Simulation summary

Trimethylaluminium adsorbed on clean tungsten (110) surface (1.13 nm² slab cell, gas phase at 10 Pa) was studied in transition-state theory on rev-vdW-DF2//r2SCAN+rVV10 (remark: this method missed its lab check on desorption), where its log10 of the fractional coverage of physisorbed or chemisorbed intact molecules in equilibrium with the gas at 250 °C, not counting reactions equals 0.0.
Within GGA-PBEsol, Hf at the fcc Cu Σ5 (310)[001] symmetric tilt GB (area per solute atom of 0.81 nm²) (remark: only its sign in r2SCAN was checked against measurements) is found to have a change in Griffith work of interfacial separation per solute atom (Rice-Wang, negative if embrittling), solute at the energetically preferred site on either fracture surface of 1.24 eV.
Within LDA, rutile TiO2 with 2 Al for Ti and 2 Cl for O in 8 formula units (lowest arrangement found, stress-free, space group Cm, the ideal rutile cell's axes a ≤ b) (remark: not checked against measurements; undoped rutile TiO2 comes out much too soft; includes local shifts around the defects) is found to have a mean Ti polar displacement along the a axis of 0.069 Å, a polar displacement parallel to b averaged over titanium sites of 0.069 Å and an avg. Ti polar shift ∥ c of 0.049 Å.
Within transition-state theory on ωB97M-V//r2SCAN+rVV10, the reaction O-H* + Ru(EtCp)2 → O-Ru(EtCp)* + EtCpH (Ru(EtCp)2 = bis(ethylcyclopentadienyl)ruthenium) on β-Si₃N₄(0001) with mixed OH/NH termination (6.0 and 6.0 groups per nm², respectively) (1.50 nm² slab cell, gas phase at 10 Pa) (remark: r2SCAN+rVV10 missed its lab check on sticking probabilities; the slab has a lower form) is found to have an activation energy for reaction out of the adsorbed state from the Arrhenius equation at 250 °C of 2.04 eV, a lg(k/s⁻¹) for the reaction starting from the adsorbed state, 250 °C of -7.0, a log10 of the backward rate constant (s⁻¹) at 250 °C of 11.0 and a log10 γ (γ = reaction probability per collision) at 250 °C of -18.9.